DFT results

monoclinic AlGaGeLaPd [No. 5] | r2SCAN | density of states within about 0.4 eV of the Fermi energy 0.252 states/eV per atom | E_mix (ref. LaPdGa2Ge and LaPdAl2Ge, both Imm2) 14.14 meV atom⁻¹
cubic Al3Co2Si [No. 227], neutral aluminum antisite on the silicon site, 24 atoms/cell | HSE06 | density of states within about 0.4 eV of the Fermi energy 0.174 states/eV per atom
monoclinic Ga2In5Sn4 [No. 12], germanium substituting for tin (8-fold site), on 1 of 12 sublattice sites | HSE06 | density of states within about 0.4 eV of the Fermi energy 0.409 states/eV per atom
cubic BRu6Ti2 [No. 225] | SOGGA | density of states within about 0.4 eV of the Fermi energy 1.090 states/eV per atom